DFT results

We ran harmonic transition-state theory on rev-vdW-DF2 on N₂H₄* → NH₂NH* + H* on Mo(110) precovered with 2.7 N(CH₃)₂/nm² (1.12 nm² surface supercell) (remark: this method missed its lab check on clean surfaces' barriers; any barrier to entering the layer is left out) and found that its log10 of the probability of reaction per impinging gas molecule at 300 °C, provided the layer does not block it is 0.0.
When the reaction Rh(cod)(Cp)* → Rh(cyclo[CH2CH2CHCHCH2CHCHCH])(Cp)* + H* on Rh(211) precovered with 7.9 O per nm² (1.78 nm² cell, cod: 1,5-cyclooctadiene) is calculated with harmonic transition-state theory on rev-vdW-DF2 (remark: this method missed its lab check on clean surfaces' barriers; the barrier may be too high, as the path starts above the reactants' lowest state; the layer rearranges into a higher form than its reference, and a lower one may exist; may be too fast, as any rise to the separated fragments isn't counted), the log10 of the probability of reaction per impinging gas molecule at 300 °C, provided the layer does not block it is -5.1.